formula	space group	case	theory	remark	bulk modulus [GPa]	experiment
Sn4S5Se3	P3m1	-	PET-OMat-S+D3(BJ) (machine-learned potential)	-	33	-
cubic SbO	#221	-	MACE-MPA-0 (machine-learned potential)	-	120	-
rocksalt titanium nitride	#225	keeping the GaN lattice	DFT (PBEsol)	-	286	unstrained TiN (rock-salt, Fm-3m): bulk modulus 318 GPa
CuPt-ordered Ga2PAs	#160	-	DFT (PBEsol)	-	77	-
CuZnO2	P-4m2	-	SevenNet-l3i5 (machine-learned potential)	-	121	-
SnGe3Se8	P-4	-	PET-MAD-S 1.6 (machine-learned potential)	-	19	-
BaAlGa	P-6m2	-	DFT (r2SCAN)	-	40	-
rhombohedral TiSiC2	#160	-	PET-OMAD-S (machine-learned potential)	-	180	-
monoclinic TiWO4	#7	-	SevenNet-l3i5 (machine-learned potential)	-	150	-
rhombohedral AlGaSe3	#155	-	DFT (PBEsol)	-	76	-
monoclinic SnGe2SiO8	#5	-	DFT (PBEsol)	-	14	-
orthorhombic Ba2SrSn3O9	#65	-	rigid-ion Morse (force field)	-	154	-
monoclinic Mg2HgIn2Bi	#6	-	MACE-MPA-0 (machine-learned potential)	-	34	-
3R-copper indium oxide	-	-	DFT (r2SCAN)	-	140	-
MgCd7S6Se2	P3m1	-	PET-MAD-S 1.6 (machine-learned potential)	-	57	-
MnFe3	P2/m	-	PET-OMat-S (machine-learned potential)	-	172	-
HfZr2N3	I4/mmm	-	PET-MAD-S 1.6 (machine-learned potential)	-	214	-
orthorhombic Ta2V2GeSi7	#44	-	PET-OMat-S (machine-learned potential)	-	166	-
rhombohedral B2NP	#160	-	PET-OMat-S (machine-learned potential)	-	216	-
rocksalt hafnium carbide	#225	-	DFT-LDA	-	268	bulk modulus 241 GPa (298 K)
tetragonal YHfRu2	#123	-	PET-MAD-S 1.6 (machine-learned potential)	-	142	-
rhombohedral AgMg	#166	-	EAM (force field)	doubtful: it relaxed to a cell whose proportions differ from the given one's by over 8%	64	AgMg (beta', Pm-3m): bulk modulus 64.8 GPa (single crystal, 350 K, from single-crystal elastic constants)
wurtzite BeS	P63mc	-	MACE-MPA-0 (machine-learned potential)	-	114	BeS (F-43m): bulk modulus 105 GPa
cubic AlB3P4	#215	-	MACE-MPA-0 (machine-learned potential)	-	111	-